Calculated properties

At the ωB97M(2)//PBE0-D3(BJ) level, the gas-phase reaction HfF4(NH2Me) → HfF4 + MeNH2 (remark: not checked against measurements) shows a DH_298 (bond dissociation enthalpy) of 113.4 kJ/mol. At the r²SCAN-D4//PBE0-D3(BJ) level, the gas-phase reaction Zn(nPr)Cl → ZnCl + nPr (remark: the same calculation in ωB97M-V missed its lab check) shows a DH_298 (bond dissociation enthalpy) of 272.8 kJ/mol. At the ωB97M-V//PBE0-D3(BJ) level, the gas-phase reaction Zr(OMe)4(NCMe) → Zr(OMe)4 + MeCN (NCMe: acetonitrile) (remark: not checked against measurements) shows a DH_298 (bond dissociation enthalpy) of 26.4 kJ/mol, a ΔG$_{r}$ at 298 K and 1 bar of -10 kJ/mol, a ΔG$_{r}$ at 500 K and 1 bar of -38 kJ/mol and a ΔG$_{r}$ at 700 K and 1 bar of -64 kJ/mol. At the CCSD(T)//PBE0-D3(BJ) level, the gas-phase reaction MnCl(CO)5 → Mn(CO)5 + Cl (remark: a large T1 diagnostic) shows a DH_298 (bond dissociation enthalpy) of 316.1 kJ/mol. At the ωB97M-V//PBE0-D3(BJ) level, the gas-phase reaction Si(iPr)(NMe2)3 → Si(NMe2)3 + iPr shows a DH_298 (bond dissociation enthalpy) of 364.0 kJ/mol, a ΔG$_{r}$ at 298 K and 1 bar of 296 kJ/mol, a ΔG$_{r}$ at 500 K and 1 bar of 251 kJ/mol and a ΔG$_{r}$ at 700 K and 1 bar of 206 kJ/mol. At the CCSD(T)//PBE0-D3(BJ) level, the gas-phase reaction WF5(NHtBu) → WF5 + NHtBu (remark: not checked against measurements) shows a DH_298 (bond dissociation enthalpy) of 329.8 kJ/mol. According to ωB97M(2)//PBE0-D3(BJ), the gas-phase reaction ZrBr4 → ZrBr3 + Br (remark: not checked against measurements) has a DH_298 (bond dissociation enthalpy) of 406.5 kJ/mol. At the CCSD(T)//PBE0-D3(BJ) level, the gas-phase reaction HfBr3 → HfBr2 + Br (remark: not checked against measurements) shows a DH_298 (bond dissociation enthalpy) of 425.1 kJ/mol. According to r²SCAN-D4//PBE0-D3(BJ), the gas-phase reaction AsFCl2 → AsCl2 + F has a DH_298 (bond dissociation enthalpy) of 439.1 kJ/mol. At the r²SCAN-D4//PBE0-D3(BJ) level, the gas-phase reaction SrEt2 → SrEt + Et (remark: not checked against measurements) shows a DH_298 (bond dissociation enthalpy) of 156.8 kJ/mol. At the PBE0-D3(BJ) level, the gas-phase reaction NiI → Ni + I (remark: spin-orbit coupling is treated only roughly; a ground state's spin is unsure) shows a DH_298 (bond dissociation enthalpy) of 271.6 kJ/mol and a ΔS$_{rxn}$ at 298 K and 1 bar of 96 J/(mol K). According to ωB97M-V//PBE0-D3(BJ), the gas-phase reaction SeCl(NHtBu) → SeCl + NHtBu (remark: not checked against measurements) has a DH_298 (bond dissociation enthalpy) of 246.2 kJ/mol, a ΔG$_{r}$ at 298 K and 1 bar of 196 kJ/mol, a ΔG$_{r}$ at 500 K and 1 bar of 161 kJ/mol and a ΔG$_{r}$ at 700 K and 1 bar of 125 kJ/mol. According to r²SCAN-D4//PBE0-D3(BJ), the gas-phase reaction CHCl3 → CHCl2 + Cl has a DH_298 (bond dissociation enthalpy) of 291.9 kJ/mol. At the PBE0-D3(BJ) level, the gas-phase reaction Al(dmae)3 → Al(dmae)2 + dmae (dmae: 2-dimethylaminoethoxo) (remark: not checked against measurements) shows a DH_298 (bond dissociation enthalpy) of 476.0 kJ/mol and a ΔS$_{rxn}$ at 298 K and 1 bar of 214 J/(mol K). At the ωB97M(2)//PBE0-D3(BJ) level, the gas-phase reaction Te(NEt2)2 → Te(NEt2) + NEt2 (remark: not checked against measurements) shows a DH_298 (bond dissociation enthalpy) of 175.0 kJ/mol. According to PBE0-D3(BJ), the gas-phase reaction TiCl3(NMe2) → TiCl2(NMe2) + Cl has a DH_298 (bond dissociation enthalpy) of 396.1 kJ/mol and a ΔS$_{rxn}$ at 298 K and 1 bar of 135 J/(mol K).